Simulation summary

When the (11-20) surface of CsSbF6 (R-3) (3.8 Å film) is calculated with optB88-vdW, the electron affinity is 4.85 eV.
When monoclinic BaNCSCl(010) surface (No. 11) (t_film = 4.6 Å) is calculated with HSE06@PBE, the electron affinity is 1.82 eV.
We ran PW91 on rhombohedral InGaS₃(112̄0) surface (No. 161) (t_film = 12.9 Å) and found that its electron affinity is 4.87 eV.
When a two-dimensional structure of monoclinic SbPO₄ (No. 11) (1L) is calculated with HSE06@PBE, the electron affinity is 1.70 eV.